Calculated properties

| Crystal | Space group | System | Theory | Substitutional energy [eV] |
|---|---|---|---|---|
| Ag2MnSnS4 | I-4, tetragonal | point defect Sb_Sn, 1 in 4 | r2SCAN | 1.50 |